At the PBEsol level, rhombohedral Ge1 Pb4 Se1 Te4 (space group R3m, rhombohedral) ((0001)-plane biaxial strain: +0.8%) (remark: doubtful) shows a harmonic mean of the directional hole effective masses of 0.101 m_e.

At the rev-vdW-DF2 level, monoclinic Al1 B1 N4 Sc2 (space group Cm, monoclinic) (remark: doubtful) shows a harmonic mean of the directional hole effective masses of 1.160 m_e.

According to r2SCAN, orthorhombic ordered Mg$_{0.5}$Zn$_{0.5}$O (space group Pmc2$_{1}$, orthorhombic) (-1.6% axial strain in the [100] direction) (remark: doubtful) has a harmonic mean of the directional hole effective masses of 1.153 m_e.

At the PBE level, ZnAl2Se4 (space group I-4) (-3% uniaxial strain along [001], other dimensions held) (remark: doubtful) shows a harmonic mean of the directional hole effective masses of 0.422 m_e.

At the GFN1-xTB (tight binding) level, B4N3P (space group R-3m) (+1.5% shear strain between [1-100] and [11-20]) (remark: doubtful) shows a harmonic mean of the directional hole effective masses of 5.507 m_e.

At the rev-vdW-DF2 level, orthorhombic ordered Sn$_{0.5}$Ge$_{0.5}$Se (space group Pmc2$_{1}$, orthorhombic) shows a harmonic mean of the directional hole effective masses of 0.358 m_e.

According to PBEsol+D3, orthorhombic O3 Si1 Zn1 (space group Imm2, orthorhombic) has a harmonic mean of the directional hole effective masses of 0.979 m_e.

At the GFN1-xTB (tight binding) level, monoclinic ordered Sn$_{0.0625}$Si$_{0.4375}$Ge$_{0.5}$ (space group Cm, monoclinic) ((100)-plane biaxial strain: +1.2%) shows a harmonic mean of the directional hole effective masses of 0.182 m_e, a strain energy of 3.114 meV/atom and a mean in-plane stress σ$_{∥}$ (positive = tensile) of 1.724 GPa.

At the PBEsol level, monoclinic Al2 N4 Zn1 Zr1 (space group Pm, monoclinic) (at 3 GPa) (remark: doubtful) shows a harmonic mean of the directional hole effective masses of 2.005 m_e.

According to LDA, monoclinic Al2 B1 Ga3 N6 (space group Cm, monoclinic) (at 6 GPa) has a harmonic mean of the directional hole effective masses of 0.698 m_e.

According to PBE, CsLi3S2 (space group P-3m1) (-1% biaxial strain in the (0001) plane) has a harmonic mean of the directional hole effective masses of 2.614 m_e.

According to PBEsol, HfSnO4 (space group Cmmm) (+2% uniaxial strain along [010], other dimensions held) has a harmonic mean of the directional hole effective masses of 1.698 m_e, a strain energy of 6.204 meV/atom and a σ (uniaxial, tension positive) of 8.312 GPa.

According to r²SCAN+SOC, orthorhombic H1 La1 O1 (space group Fddd, orthorhombic) (at 6 GPa) has a harmonic mean of the directional hole effective masses of 1.185 m_e.

At the PBE+D3(BJ) level, LaLuAl2O6 (space group P4/nbm) shows a harmonic mean of the directional hole effective masses of 1.099 m_e.

At the PBEsol level, double perovskite Ba$_{2}$YNbO$_{6}$ ((001)-plane biaxial strain: +1.5%) (remark: doubtful) shows a harmonic mean of the directional hole effective masses of 1.457 m_e.

At the LDA level, Na3LiS4 (space group P-3m1) (-1.2% biaxial strain in the (0001) plane) shows a harmonic mean of the directional hole effective masses of 1.183 m_e, a strain energy of 1.669 meV/atom and a mean in-plane stress σ$_{∥}$ (positive = tensile) of -1.171 GPa.

At the PBEsol level, rhombohedral Cd1 K4 P2 (space group R$\bar{3}$m, rhombohedral) (-0.8% axial strain in the [11$\bar{2}$0] direction) (remark: doubtful) shows a harmonic mean of the directional hole effective masses of 2.249 m_e.

According to PBEsol, monoclinic Al6 Ga1 N8 Y1 (space group Pm, monoclinic) has a harmonic mean of the directional hole effective masses of 3.140 m_e.

At the PBE level, orthorhombic Ba2 I2 Se1 (space group Ibam, orthorhombic) (remark: doubtful) shows a harmonic mean of the directional hole effective masses of 2.010 m_e.

At the PBEsol level, tetragonal O4 P1 Sc1 (space group I$\bar{4}$, tetragonal) ((001)-plane biaxial strain: +2.4%) (remark: doubtful) shows a harmonic mean of the directional hole effective masses of 1.952 m_e.

According to r2SCAN, rock-salt LiCl (space group Fm-3m) (at 1.5 GPa) (remark: doubtful) has a harmonic mean of the directional hole effective masses of 1.136 m_e.

According to PBEsol, monoclinic La1 O3 Sc1 (space group C2/m, monoclinic) ((100)-plane biaxial strain: -1.5%) has a harmonic mean of the directional hole effective masses of 1.577 m_e, a strain energy of 4.805 meV/atom and a mean in-plane stress σ$_{∥}$ (positive = tensile) of -3.178 GPa.

At the LDA (VWN) level, trigonal Al1 Ba1 H1 Si1 (space group P3m1, trigonal) ((0001)-plane biaxial strain: +1%) shows a harmonic mean of the directional hole effective masses of 0.622 m_e.

According to PBE+D3(BJ), rhombohedral Ag1 Cs1 F2 (space group R$\bar{3}$m, rhombohedral) (remark: doubtful) has a harmonic mean of the directional hole effective masses of 2.500 m_e.